DFT results

When Si solute at the (11-23)[1-100] STGB in hcp Ru (substitutional (Ru replaced), solute loading 1.21 atoms per nm²) is calculated with r²SCAN, the shortest Si–Ru interatomic distance is 2.45 Å, the Bader charge on the silicon solute is 0.52 e and the Δδ_n (normal expansion, relative to clean GB) is -0.02 Å.
When silicon replacing ruthenium at a Σ5 (310)[001] symmetrical tilt boundary in CsCl-structured RuAl (1.18 solute atoms/nm²) is calculated with r²SCAN, the shortest Si–Ru interatomic distance is 2.30 Å, the shortest Si–Al interatomic distance is 2.44 Å, the Bader charge on the silicon solute is 0.19 e and the Δδ_n (normal expansion, relative to clean GB) is 0.05 Å.